First-principles data

crystal	space group	case	method	remark	result
Se₂S	C2, #5	p-type carriers	HSE06 + SOC	-	highest power factor over relaxation time (300 K) 24 ×10¹⁰ W/(m K² s); highest power factor over relaxation time (600 K) 51 ×10¹⁰ W/(m K² s); highest power factor over relaxation time (900 K) 73 ×10¹⁰ W/(m K² s)
Er2MgGe2	P4/mbm	holes	r2SCAN + SOC	The undoped crystal's own electrons and holes change the coefficient by 10 μV/K or more up to 10²¹ per cm³ at 300 K, up to 10²¹ at 600 K and up to 10²¹ at 900 K, and the second set's often at heavier doping and lower temperature too. Those values hang on the overlap, and on giving electrons and holes the same relaxation time. r2SCAN can close a real gap. In the DFT code and without spin-orbit coupling, HSE06 gives these bands no gap	highest power factor over relaxation time (300 K) 0.068 ×10¹⁰ W/(m K² s); highest power factor over relaxation time (600 K) 0.25 ×10¹⁰ W/(m K² s); highest power factor over relaxation time (900 K) 0.58 ×10¹⁰ W/(m K² s)
Ca2GeO4	Fddd	electrons	HSE06 + SOC	-	highest power factor over relaxation time (300 K) 2.7 ×10¹⁰ W/(m K² s); highest power factor over relaxation time (600 K) 7.5 ×10¹⁰ W/(m K² s); highest power factor over relaxation time (900 K) 14 ×10¹⁰ W/(m K² s)
Al3O3N	Pnma	electrons	r2SCAN + SOC	-	highest power factor over relaxation time (300 K) 2.5 ×10¹⁰ W/(m K² s); highest power factor over relaxation time (600 K) 7.1 ×10¹⁰ W/(m K² s); highest power factor over relaxation time (900 K) 13 ×10¹⁰ W/(m K² s)
CsLi2(OH)3	P21/m	holes	r2SCAN + SOC	The holes are so heavy that they may hop rather than move in bands, which the calculation assumes	highest power factor over relaxation time (300 K) 14 ×10¹⁰ W/(m K² s); highest power factor over relaxation time (600 K) 15 ×10¹⁰ W/(m K² s); highest power factor over relaxation time (900 K) 13 ×10¹⁰ W/(m K² s)
Sc(IO₃)₃	R3̄, #148	p-type carriers	HSE06 + SOC	The holes are so heavy that they may hop rather than move in bands, which the calculation assumes	highest power factor over relaxation time (300 K) 14 ×10¹⁰ W/(m K² s); highest power factor over relaxation time (600 K) 19 ×10¹⁰ W/(m K² s); highest power factor over relaxation time (900 K) 20 ×10¹⁰ W/(m K² s)
SrSc₂S₄	Pnma, #62	p-type carriers	r2SCAN + SOC	-	highest power factor over relaxation time (300 K) 5.0 ×10¹⁰ W/(m K² s); highest power factor over relaxation time (600 K) 16 ×10¹⁰ W/(m K² s); highest power factor over relaxation time (900 K) 27 ×10¹⁰ W/(m K² s)
B6O	R-3m	holes	HSE06 + SOC	-	highest power factor over relaxation time (300 K) 12 ×10¹⁰ W/(m K² s); highest power factor over relaxation time (600 K) 43 ×10¹⁰ W/(m K² s); highest power factor over relaxation time (900 K) 88 ×10¹⁰ W/(m K² s)
Mg₂ZnS₃	Cc, #9	electron transport	HSE06 + SOC	-	highest power factor over relaxation time (with a coefficient of at least 100 microvolt per K, 600 K) 5.7 ×10¹⁰ W/(m K² s); highest power factor over relaxation time (with a coefficient of at least 100 microvolt per K, 900 K) 12 ×10¹⁰ W/(m K² s)
Ba₂Ca₂P₂O	I4/mmm, #139	p-type carriers	HSE06 + SOC	-	highest power factor over relaxation time (with a coefficient of at least 100 microvolt per K, 300 K) 5.6 ×10¹⁰ W/(m K² s)
C₄H₈Cl₂GeO₂	C2/c, #15	p-type carriers	HSE06 + SOC	-	highest power factor over relaxation time (300 K) 15 ×10¹⁰ W/(m K² s); highest power factor over relaxation time (600 K) 23 ×10¹⁰ W/(m K² s); highest power factor over relaxation time (900 K) 24 ×10¹⁰ W/(m K² s)
NaYMgWO6	P21	electrons	r2SCAN + SOC	The electrons are so heavy that they may hop rather than move in bands, which the calculation assumes	highest power factor over relaxation time (300 K) 7.2 ×10¹⁰ W/(m K² s); highest power factor over relaxation time (600 K) 10 ×10¹⁰ W/(m K² s); highest power factor over relaxation time (900 K) 9.8 ×10¹⁰ W/(m K² s)
MgTiN₂	R3̄m, #166	p-type carriers	HSE06 + SOC	-	highest power factor over relaxation time (300 K) 9.9 ×10¹⁰ W/(m K² s); highest power factor over relaxation time (600 K) 35 ×10¹⁰ W/(m K² s); highest power factor over relaxation time (900 K) 66 ×10¹⁰ W/(m K² s)
BiCuSnS₄	Imma, #74	electron transport	HSE06 + SOC	-	highest power factor over relaxation time (300 K) 3.3 ×10¹⁰ W/(m K² s); highest power factor over relaxation time (600 K) 11 ×10¹⁰ W/(m K² s); highest power factor over relaxation time (900 K) 22 ×10¹⁰ W/(m K² s)
MgZn₂S₃	Cmc2₁, #36	p-type carriers	HSE06 + SOC	-	highest power factor over relaxation time (with a coefficient of at least 100 microvolt per K, 300 K) 12 ×10¹⁰ W/(m K² s)
In₂Te₂S	I4₁md, #109	electron transport	r2SCAN + SOC	-	highest power factor over relaxation time (300 K) 14 ×10¹⁰ W/(m K² s); highest power factor over relaxation time (600 K) 30 ×10¹⁰ W/(m K² s); highest power factor over relaxation time (900 K) 39 ×10¹⁰ W/(m K² s)